Q: What does r²SCAN give for orthorhombic Al2 Ni1 Y1 [Cmcm, orthorhombic]?
A: The density is 4.72 g/cm³, the energy relative to competing phases is -41 meV atom⁻¹, the crystal binding energy relative to isolated atoms is 4.67 eV atom⁻¹ and the N(E_F) is 0.38 per eV per atom.

Q: What does r2SCAN+rVV10 give for the (10-10) facet of trigonal In2 Te1 [P-3m1, trigonal]?
A: The E_surf is 0.40 J/m².

Task: estimate the r2SCAN+rVV10 result for monoclinic Hg2 Nb1 S4 Ta1 [Pm, monoclinic].
Answer: density 7.75 g/cm³, energy relative to competing phases -3 meV atom⁻¹, crystal binding energy relative to isolated atoms 4.55 eV atom⁻¹ and N(E_F) 0.28 per eV per atom

Q: What does r2SCAN+rVV10 give for monoclinic Cu2 Te4 Tl1 V1 [Cc, monoclinic]?
A: The average volume per atom is 28.6 Å³ per atom.

Task: estimate the r²SCAN result for hexagonal B4 Hg1 N4 [P-6m2, hexagonal].
Answer: E_form -1.19 eV atom⁻¹

Q: What does Boltzmann equation in the hybrid HSE06 give for monoclinic O8 Sn1 W2 [P2/c, monoclinic]?
A: The κ_C/(κ_P + κ_C) at room temperature (phonon BTE, HSE06) is 3.59 %, the max/min LTC anisotropy at room temperature (DFT-HSE06 + BTE) is 1.39, the lowest principal lattice thermal conductivity (LTC) at room temperature from an HSE06 phonon BTE calculation is 7.66 W/mK, the mode-averaged relative phonon linewidth ⟨Γ/ω⟩ (HSE06 + BTE, 300 K) is 1.40 % and the HSE06 lattice thermal conductivity κ_lat at room temperature, averaged over x, y and z is 8.9 W/mK.

Q: What does r²SCAN give for orthorhombic Ag1 Ba2 Li3 Te4 [Pmc2₁, orthorhombic]?
A: The average volume per atom is 29.6 Å³ per atom.

Task: estimate the r2SCAN+rVV10 result for the (001) surface of Cs2OTe2 [Cc].
Answer: E_surf 0.22 J/m²

Q: What does G₀W₀@r2SCAN give for Cu2Si2As3P [Pmn21] (start: r²SCAN)?
A: The hot-electron lifetime at 2 eV (G0W0) is 18.0 fs, the G0W0 electron inelastic mean free path at 2 eV is 7.5 nm, the G0W0 hole lifetime at 2 eV is 3.0 fs and the G0W0 electron inelastic mean free path at 5 eV is 1.5 nm.

Task: estimate the r²SCAN result for orthorhombic ordered K₀.₇₅Li₀.₂₅Si [Pnma, orthorhombic].
Answer: average volume per atom 28.5 Å³ per atom

Task: estimate the r2SCAN+rVV10 result for trigonal Ca5 Na2 S8 Si4 [P-3m1, trigonal].
Answer: density 2.39 g/cm³, energy relative to competing phases 129 meV atom⁻¹ and crystal binding energy relative to isolated atoms 4.57 eV atom⁻¹

Task: estimate the strained cells' stresses (r2SCAN+rVV10) result for orthorhombic Cu1 Sc1 Sr1 Te3 [Cmcm, orthorhombic] (temperature: 600, bands: hse06, carriers: electrons, doping: 19).
Answer: longitudinal modulus M passed to AMSET 76 GPa

Q: What does r²SCAN give for the (112) surface of HfTa6TeO20 [P-4m2]?
A: The ionization potential is 7.00 eV.

Q: What does G₀W₀@PBEsol give for rhombohedral Bi1 Se2 Y1 [R-3m, rhombohedral] (start: PBEsol)?
A: The inelastic lifetime τ of 2 eV electrons from PBEsol-based G0W0 is 7.7 fs, the inelastic mean free path λ for electrons at 2 eV from one-shot GW with a PBEsol starting point is 3.5 nm, the quasihole lifetime at 2 eV from one-shot GW on top of PBEsol is 12.4 fs, the hole λ_inel (2 eV, G₀W₀ on PBEsol) is 3.5 nm and the inelastic mean free path λ for electrons at 5 eV from one-shot GW with a PBEsol starting point is 1.6 nm.

Q: What does RPBE against the same mixture relaxed again give for hexagonal Ba2 C6 F5 Sr1 [P-6m2, hexagonal] (compare: mixture)?
A: The ΔE_RPBE vs. competing-phase mixture is 80 meV atom⁻¹.

Task: estimate the HSE06 result for monoclinic As1 Cd2 Ge2 P3 [Pc, monoclinic].
Answer: calculated bandgap energy 1.52 eV

Q: What does r2SCAN+U give for monoclinic Nd3 Ni2 O14 Ta3 [C2, monoclinic] (remark: 4f moments left out)?
A: The largest atomic magnetic moment is 1.72 μB, the magnetisation μ_0M is 0.00 T and the E(lowest non-FM order) − E(FM) is -2 meV per magnetic atom.

Q: What does r2SCAN+U give for MgVSiO4 [Pnma]?
A: The r2SCAN+U BTE phonon MFP at 50% thermal conductivity accumulation at room temperature is 37.7 nm and the r2SCAN+U BTE 4ph share of heat-carrying phonon scattering at room temperature is 4.0 %.

Task: estimate the r2SCAN+U+rVV10 result for orthorhombic Cu1 O3 Y1 [Pnma, orthorhombic].
Answer: density 5.96 g/cm³ and energy relative to competing phases 61 meV atom⁻¹

Task: estimate the PBEsol+U result for Rb2Ba2FeNb3O12 [R3m].
Answer: high-frequency dielectric constant ε_∞ 6.23, min. optical phonon freq. (Γ point) 72 cm-1, highest zone-centre phonon wavenumber with the longitudinal-optical (LO) correction 818 cm-1 and average polar-mode frequency ⟨ω⟩ 84 cm-1

Task: estimate the r²SCAN result for Tl2LaSbS4 [C2].
Answer: optical dielectric constant calculated with r2SCAN 8.98

Task: estimate the r²SCAN result for SmBi3O6 [R3].
Answer: E_form -1.84 eV atom⁻¹

Q: What does r2SCAN, Reuss's bound at 300 K give for orthorhombic Cu3 Nb1 [Cmcm, orthorhombic]?
A: The bulk modulus in the Reuss approximation at room temperature from the r2SCAN meta-GGA is 165.0 GPa.

Q: What does r²SCAN give for rhombohedral Al6 O12 W1 [R-3, rhombohedral]?
A: The low-frequency dielectric constant is 20.4.

Q: What does HSE06, on the structure from r2SCAN give for rhombohedral La2 O11 Ti4 [R3c, rhombohedral]?
A: The ε_∞ (HSE06) is 5.36.

Q: What does a learned potential, harmonic, on a structure that the potential relaxed and DFT didn't give for rhombohedral Cr1 K1 O6 Te2 [R3, rhombohedral]?
A: The frequency of the softest zone-centre optic mode with a machine-learning interatomic potential (negative when imaginary) is 55 cm-1, the MLIP highest zone-center phonon frequency without the non-analytical correction is 859 cm-1, the phonon ω_min over cell-doubling q (ML potential, < 0 if imaginary) is -31 cm-1, the most negative phonon frequency (MLIP, 0 if no imaginary modes) is -31 cm-1 and the MLIP maximum phonon frequency is 879 cm-1.

Task: estimate the r2SCAN+rVV10 result for the (10-14) facet of rhombohedral Cl6 Sn1 Ti1 [R-3, rhombohedral].
Answer: E_surf 0.26 J/m²

Task: estimate the BSE on r2SCAN result for (NO)(BF4) [P212121] (element: N).
Answer: E_CBM − E_peak for the first N K-edge XANES peak (BSE) 9.1 eV and N K-edge linear dichroism 23.54 Mb

Q: What does r²SCAN give for triclinic F1 N2 Nb2 O1 [P-1, triclinic]?
A: The average volume per atom is 11.1 Å³ per atom.

Q: What does r2SCAN+U give for monoclinic K3 O3 V1 [C2/m, monoclinic]?
A: The average volume per atom is 18.0 Å³ per atom.

Task: estimate the r²SCAN result for Ca2YCu2Si2S [R-3m].
Answer: intrinsic (phonon-limited) resistivity along the easy transport direction at room temperature 17.04 micro-ohm cm

Task: estimate the r2SCAN+rVV10 result for wurtzite-derived BeSiN₂.
Answer: density 3.25 g/cm³, energy relative to competing phases -150 meV atom⁻¹ and crystal binding energy relative to isolated atoms 6.03 eV atom⁻¹
Experimentally, it has a density of 3.24 g/cm³ (298 K, X-ray).